Calculations on Sn on Si's site next to interstitial H in diamond cubic Si (space group Fd-3m) (charge 0, spin 1/2, about C3v symmetry, nucleus: Si with 4 Si at 2.35 to 2.36 Å, 6.02 Å from the atom with the most spin, mean of 3 alike) with PBEsol on HSE06 geometries (remark: this charge is never the stable one; sensitive to the k-mesh) yield a Voronoi atomic spin population ρ of 0.011 electrons.